Q: What does r²SCAN give for ordered Sr<sub>0.5</sub>Ca<sub>0.5</sub>Al<sub>2</sub>O<sub>4</sub> (space group P2<sub>1</sub>)?
A: The shear modulus is 50 GPa and the Young's modulus E is 124 GPa.

Q: What does r²SCAN+rVV10 give for the zinc indium tin oxide ZnIn<sub>2</sub>SnO<sub>6</sub> (space group Ibca)?
A: The shear modulus is 66 GPa and the Young's modulus E is 175 GPa.

Q: What does r²SCAN give for the hafnium titanium nitride Hf<sub>2</sub>TiN<sub>2</sub> (space group C2/m)?
A: The shear modulus is 133 GPa and the Young's modulus E is 331 GPa.

Task: estimate the r²SCAN result for Zr5Pb3B (space group P63/mcm).
Answer: shear modulus 72 GPa and Young's modulus E 175 GPa

Q: What does r²SCAN give for Ti7Ta8SnC16 (space group P-1)?
A: The shear modulus is 207 GPa and the Young's modulus E is 501 GPa.

Q: What does r²SCAN+rVV10 give for the bismuth magnesium oxide Bi<sub>2</sub>MgO<sub>5</sub> (space group Pbca)?
A: The shear modulus is 47 GPa and the Young's modulus E is 121 GPa.

Q: What does r²SCAN give for Sc5Zr3N8 (space group R-3m)?
A: The shear modulus is 173 GPa and the Young's modulus E is 416 GPa.

Q: What does r²SCAN give for the actinium platinum telluride Ac<sub>4</sub>Pt<sub>3</sub>Te (space group Amm2)?
A: The shear modulus is 22 GPa and the Young's modulus E is 59 GPa.

Q: What does r²SCAN+rVV10 give for SnGa<sub>4</sub>Sb<sub>2</sub>Te (space group I-42m)?
A: The shear modulus is 31 GPa and the Young's modulus E is 76 GPa.

Q: What does r²SCAN+rVV10 give for beta-GaSe (space group P63/mmc)?
A: The shear modulus is 20 GPa and the Young's modulus E is 49 GPa.

Task: estimate the r²SCAN result for MgKAsO<sub>4</sub> (space group P2<sub>1</sub>).
Answer: shear modulus 20 GPa and Young's modulus E 52 GPa

Task: estimate the r²SCAN result for the thallium tin antimonide Tl<sub>2</sub>SnSb (space group P4mm).
Answer: shear modulus 14 GPa and Young's modulus E 37 GPa